Simulation summary

Calculations on a Zn substitutional on Ga (6-fold site) in a sheet of Ga2S3 (gallium sulfide) (1 out of 16) with DFT (PBEsol) (remark: doubtful) yield a work function of 6.60 eV.